First-principles data

* As-substituted 3C-SiC (F-43m, 0.926% of the C sublattice, dopant concentration 4.5×10²⁰ cm⁻³), periodic neutral impurities, r2SCAN lattice of the undoped host, spin-orbit coupling neglected: TASK on r2SCAN geometries (remark: not checked against measurements) shift on doping of the lowest level into which the conduction band edge splits -0.158 eV, spectral weight of the lowest level into which the conduction band edge splits 33 %, shift on doping of the second-lowest level into which the conduction band edge splits 0.001 eV, spectral weight of the second-lowest level into which the conduction band edge splits 67 %
* c(4×4)β reconstruction of clean GaAs(001), reaction CBr4(g) → CBr3* + Br* (dissociative adsorption) at the two atoms of one dimer (bare As and bare As), dimer at the centre of its block, simulation cell of 1.28 nm²: r2SCAN+rVV10 (remark: not checked against measurements) reaction energy (from the separated reactants to the product) -0.43 eV
* the reaction TiI4* + AlI2* → AlI3* + TiI3* on Al-terminated Al3Ti(110): rev-vdW-DF2 (remark: this method missed its lab check; close to its periodic image, so may depend on the cell's size; further bonds break past the saddle) activation barrier from the separately adsorbed reactants 0.22 eV
* amorphous mixed oxide of indium, gallium and zinc in the atomic proportions 5:1:3, O atom (bonded to 2 In and 2 Zn at 1.90 to 2.19 Å), defect-free, melt-quenched sample 1: LAK on r2SCAN geometries (remark: such values missed their lab check; a learned potential made the glass) quadrupole coupling C_Q of ¹⁷O 1.32 MHz
* dissociation of adsorbed SiBr$_{2}$N(CH$_{3}$)$_{2}$ into adsorbed N(CH$_{3}$)$_{2}$ and SiBr$_{2}$ on the Si-terminated Mo$_{3}$Si(110) surface: r2SCAN+rVV10//rev-vdW-DF2 (remark: not checked against measurements) reaction energy (each species adsorbed separately) 0.35 eV
* amorphous In-Ga-Zn oxide (In:Ga:Zn = 4:1:1), O atom (bonded to 2 In and 1 Ga at 1.91 to 2.12 Å), defect-free, quenched sample 4: HSE06 on r2SCAN geometries (remark: such values missed their lab check; a learned potential made the glass) quadrupole coupling C_Q of ¹⁷O 3.45 MHz
* the aqueous equilibrium [Se(OH)3]⁺ ⇌ [SeO(OH)2] + H⁺: ωB97M-V/C-PCM//B3LYP-D4 with no outer waters and a literature proton hydration energy (remark: the same calculation in ωB97M-V/SMD missed its lab check) pKa at 25 °C -14.6
* the reaction CF3C(O)O* → CF3CO* + O* on Rh(211): non-spin-polarized r2SCAN+rVV10//rev-vdW-DF2 (remark: the same calculation in rev-vdW-DF2 missed its lab check; these minima needn't be the lowest) forward barrier from the local minimum just before the transition state 0.410 eV, reverse barrier from the local minimum just after the transition state 0.553 eV
* amorphous InGaZnO4 of low density (5.53 g/cm³), In atom (neighbours O at 2.04, 2.06, 2.07 and 2.12 Å; nearest metal Zn at 3.31 Å; 2.55 Å from the defect) at an O vacancy (charge +2; the missing O was bonded to 3 In and 1 Ga; nearest metals Ga at 2.1 Å, In at 2.4 Å, In at 2.4 Å, In at 2.6 Å and In at 3.1 Å): LAK on r2SCAN geometries (remark: such values missed their lab check, which had only other elements; a learned potential made the glass; the sign means little, as η is near 1) quadrupole coupling C_Q of ¹¹⁵In -196 MHz, field-gradient asymmetry η 0.96
* hydroxylated monoclinic HfO2(-111), with 2.3 terminal OH and 2.3 bridging OH per nm², surface O atom (bonded to H and 2 Hf; 0.3 Å below the adsorbate-free surface's top heavy atom) beside intact adsorbed SF6, coverage 0.76 per nm²: r2SCAN on r2SCAN+rVV10 geometries Bader charge of O (ground state) -1.34 e, Bader charge of O (with the core hole, counting its charge) -0.83 e
* CoPdP [P4/nmm, tetragonal], relaxed using the r2SCAN functional: GGA-PBEsol ballistic conductance per area (across the (001) plane) 0.223 ×10¹⁵ S/m², ballistic conductance per area (across the (100) plane) 0.223 ×10¹⁵ S/m², ballistic conductance per area (across the (110) plane) 0.218 ×10¹⁵ S/m², ballistic conductance per area (across the (101) plane) 0.226 ×10¹⁵ S/m², ballistic conductance per area (across the (111) plane) 0.218 ×10¹⁵ S/m²
* Hf$_{0.5}$Zr$_{0.5}$O$_{2}$, polar orthorhombic Pca21 structure, O sublattice 1.56% vacant with no charge compensation, mechanically free, single SQS configuration Hf$_{16}$Zr$_{16}$O$_{63}$, uniform polarization flip, spacer layers turn polar and polar layers turn into spacers: r2SCAN+rVV10 volume per cation site (at the transition state) 33.49 Å³, calculated band gap (at the transition state) 1.7 eV